{"formula": "amorphous InGaZnO4 (cooled at 270 K/ps)", "case": "O atom (bonded to 2 In and 1 Ga at 1.87 to 2.15 Å), defect-free, quenched sample 7", "xc": "HSE06 on r2SCAN geometries", "remark": "such values missed their lab check; a learned potential made the glass", "nuclear quadrupole coupling constant C_Q of ¹⁷O [MHz]": 5.54}